Within r²SCAN, Fe13 Ga3 (Amm2) is found to have a rigidity modulus of 64 GPa and a Young's modulus of elasticity of 168 GPa.